According to HSE, HfPd<sub>2</sub>Au<sub>6</sub> in C2/m, monoclinic has a computed band gap of 0.00 eV.

At the HISS level, Ti4Mo3 in C2/m shows a computed band gap of 0.00 eV.

At the HSE level, the (110) face of Ag<sub>2</sub>CuIn<sub>4</sub> in C2/m, monoclinic (slab thickness = 12.2 Å) shows a computed band gap of 0.00 eV.

At the SCAN0 level, Mg<sub>2</sub>Cd<sub>2</sub>AsSe<sub>2</sub>I in P1, triclinic shows a computed band gap of 2.91 eV.

According to mBEEF, RbCaVCl<sub>6</sub> in P312, trigonal has a computed band gap of 0.00 eV.

According to WC, a 2D form of GeI<sub>2</sub> in P-3m1, trigonal (4 ML) has a computed band gap of 1.90 eV.

According to HISS, the (010) surface of MgPd2 in Pnma (8.2 Å film) has a computed band gap of 0.00 eV.

At the r²SCAN level, the (10-10) face of IrCo<sub>5</sub> in P-62m, hexagonal (slab thickness = 11.3 Å) shows a computed band gap of 0.00 eV.

According to r2SCAN+rVV10, the (100) face of ScNi<sub>2</sub>B<sub>2</sub>C in I4/mmm, tetragonal (slab thickness = 8.4 Å) has a computed band gap of 0.00 eV. In the lab, bulk ScNi2B2C (I4/mmm) shows a band gap of 0 eV (a metal, no gap).

At the GGA-PBEsol level, Pt<sub>2</sub>Pd<sub>7</sub> in P-62m, hexagonal shows a computed band gap of 0.00 eV.

According to HSE, BaAsP<sub>2</sub> in P-1, triclinic has a computed band gap of 1.13 eV.

At the r²SCAN level, the (110) face of TaVRuAl in F-43m, cubic (slab thickness = 4.4 Å) shows a computed band gap of 0.00 eV.

According to HISS, the (101) face of TiNb<sub>2</sub>Ru<sub>3</sub> in P4/mmm, tetragonal (slab thickness = 11.6 Å) has a computed band gap of 0.00 eV.

At the r²SCAN level, the (010) face of RbTlAu<sub>2</sub>I<sub>4</sub> in I222, orthorhombic (slab thickness = 4.3 Å) shows a computed band gap of 3.22 eV.

At the HISS+SOC level, the (11-20) face of Ba<sub>2</sub>SnTe<sub>3</sub> in P-3m1, trigonal (slab thickness = 4.8 Å) shows a computed band gap of 2.38 eV.

At the HSE level, the (10-10) face of Ba<sub>2</sub>CuZn in P6<sub>3</sub>/mmc, hexagonal (slab thickness = 11.5 Å) shows a computed band gap of 0.00 eV.